Calculated properties

1. TaNbMoP3 in Amm2, neutral Mo-on-Ta antisite, 30-atom cell, from the pure elements: r2SCAN+SOC (remark: doubtful: it includes the strain energy of another functional's geometry) defect formation enthalpy ΔH_f 0.76 eV
2. orthorhombic YNiCu(110) slab in Pmma, 9.4-Å-thick slab: PBEsol theoretical VBM–CBM gap 0.00 eV
3. monoclinic Ba2CaTaO6 in C2/m: PBEsol Debye temperature derived from elastic moduli 338.5 K
4. orthorhombic IrNi2CuAl4 in Pmm2, Cu_Ir (q = 0) (next to 8 Al, 3 Cu and 3 Ir), 32 atoms per supercell, pure elements as reference: LDA (remark: doubtful: it includes the strain energy of another functional's geometry) defect formation enthalpy ΔH_f 1.49 eV
5. triclinic Ta2Se9 in P-1, V_Se (q = 0) (site 7 of 9), supercell of 44 atoms, under tantalum-rich conditions: PET-OMat-S (machine-learned potential) (remark: doubtful: it includes the strain energy of another functional's geometry) defect formation enthalpy ΔH_f -0.05 eV
6. trigonal Al3N2As in P3m1, Li_i (q = 0), supercell size: 36 atoms: r²SCAN near-Fermi-level density of states (DOS, window half-width ≈ 0.4 eV) 0.096 states/eV per atom
7. monoclinic ScInZnSe3(010) slab in P2_1/m, 3.9-Å-thick slab: r²SCAN mean nearest-neighbor separation 2.530 Å, extent of the slab's atomic coordinates along the surface normal 2.954 Å, shortest interatomic distance 2.356 Å
8. Sc3SiC in Pm-3m: r²SCAN a-axis length 4.419 Å
9. tetragonal NaMnBi in P4/nmm, Ge_Bi, on 1 of 8 sublattice sites: HSE06 (remark: doubtful: it includes the strain energy of another functional's geometry) energy of substitution 1.47 eV
10. SrCaPtAu, slab cut parallel to the (110) plane, with a thickness of about 8 Å: LDA (remark: doubtful) near-Fermi-level density of states (DOS, window half-width ≈ 0.2 eV) 0.395 states/eV per atom
11. orthorhombic NbRh(100) slab in Pmma, 6.8-Å-thick slab: SG4 near-Fermi-level density of states (DOS, window half-width ≈ 0.2 eV) 1.214 states/eV per atom
12. thoreaulite (Ta2SnO6), Fe_Ta, on 1 of 8 sublattice sites: PBEsol energy of substitution 7.13 eV
13. trigonal Y3CuAl3Si2 in P31m, Ga_Al, on 1 of 9 sublattice sites: r²SCAN a-axis length 6.914 Å, cell parameter along the c axis 4.166 Å, average nearest-neighbor distance at the 6-coordinate dopant site 2.749 Å, relative change in volume per atom -0.070 %
14. hexagonal Nb4AlC2P in P-6m2, Si_Al, on 1 of 4 sublattice sites: PBEsol near-Fermi-level density of states (DOS, window half-width ≈ 0.4 eV) 0.377 states/eV per atom
15. rhombohedral Ba2Mg17 in R-3m, V_Ba (q = 0), supercell size: 38 atoms: vdW-DF-cx near-Fermi-level density of states (DOS, window half-width ≈ 0.4 eV) 0.505 states/eV per atom
16. PdAg3 in Pmmn, (100) surface, 11.6 Å film: BLYP E_surf 0.63 J/m^2
17. orthorhombic Pt2B(010) slab in Fddd, 6.4-Å-thick slab: PBEsol (remark: doubtful) near-Fermi-level density of states (DOS, window half-width ≈ 0.2 eV) 0.423 states/eV per atom
18. monoclinic Pt4Cu3Al in C2/m: r2SCAN+SOC near-Fermi-level density of states (DOS, window half-width ≈ 0.2 eV) 0.387 states/eV per atom
19. GdCuO2, slab cut parallel to the (11-20) plane, ca. 7 Å thick, in the ordered crystal's own setting, outermost Gd sites occupied by Co: PBEsol mean nearest-neighbor separation 1.872 Å, thickness t measured between outermost atomic centres 4.682 Å, shortest interatomic distance between a substituted site and the remainder of the film 1.852 Å
20. orthorhombic Sr3Zn2Sn2 in Immm, V_Sr (q = 0) (12-fold site), 35 atoms per supercell, pure elements as reference: PBEsol defect formation enthalpy ΔH_f 3.19 eV
21. trigonal Ti3W3Al2C4 in P3m1: PBEsol+DMFT largest paramagnetic-state d-shell local moment at long times 0.060 μ_B, largest equal-time local magnetic moment of any d shell 1.562 μ_B
22. monoclinic FrCuAs(010) slab in C2/m, 8.3-Å-thick slab: PBEsol EA 3.77 eV
23. blue gold (AuIn2), Bi_In, on 1 of 16 sublattice sites: r2SCAN+rVV10 near-Fermi-level density of states (DOS, window half-width ≈ 0.4 eV) 0.322 states/eV per atom
24. Hf3ZrCo4Ni4In4 in P-43m: r²SCAN cell volume per atom 15.4 Å3/atom
25. monoclinic SrLaAgSe3(100) slab in P2_1/m, 22.9-Å-thick slab: r²SCAN EA 3.81 eV
26. monoclinic Sr2PbSnO6 in P2_1/c: HISS theoretical VBM–CBM gap 2.98 eV
27. orthorhombic TiHf6Zr2 in Amm2: r²SCAN near-Fermi-level density of states (DOS, window half-width ≈ 0.4 eV) 0.891 states/eV per atom, excess enthalpy over a mechanical mixture of P6/mmm TiZr8 and P6/mmm TiHf8 -11.30 meV per atom
28. tetragonal Ta2Si in I4/mcm: BLYP near-Fermi-level density of states (DOS, window half-width ≈ 0.4 eV) 0.613 states/eV per atom
29. ScNiGa2 in Cmcm, (001) surface, 9.6 Å film: r²SCAN near-Fermi-level density of states (DOS, window half-width ≈ 0.2 eV) 0.568 states/eV per atom
30. trigonal ScPbIO6 in P312, I_i (q = 0), supercell size: 27 atoms: WC net magnetic moment of the simulation cell (spin only) 0.991 μ_B, maximum site-projected spin moment 0.252 μ_B
31. Hf4C3 in R-3m: HSE06 (remark: doubtful: it includes the strain energy of another functional's geometry) heat of formation -0.94 eV atom⁻¹
32. CsNaPb2Br6 in R3, neutral Li interstitial, 30-atom cell: HSE06 theoretical widest DOS gap near the Fermi level E_F 1.994 eV, theoretical energy of the lowest unoccupied state relative to the highest occupied state 1.495 eV, net magnetic moment of the simulation cell (spin only) 1 μ_B, maximum site-projected spin moment 0.322 μ_B